First-principles data

amorphous oxide with a metal composition of In:Ga:Zn = 1:1:2, In atom (bonded to 5 O; to 6 O without the defect; 3.80 Å from the defect) at interstitial H (charge -1; as a hydroxyl; nearest metals Ga at 2.5 Å, Zn at 2.8 Å, In at 2.9 Å, Ga at 3.0 Å and Zn at 3.3 Å) by LAK on r2SCAN geometries (remark: such values missed their lab check, which had only other elements; a learned potential made the glass; metals trap two of the electrons, and in HSE06 such forms are almost never as stable as charge +1; includes a lasting rearrangement of the glass) → ¹¹⁵In quadrupolar coupling constant C_Q -253 MHz
gaseous H3PO3⁺, doublet, cation of: phosphonic acid by ωB97X-D3(BJ) → smallest phosphorus-oxygen bond distance 1.539 Å, greatest internuclear distance among the phosphorus–oxygen bonds 1.585 Å, O–H bond length 0.971 Å, P–H bond length 1.385 Å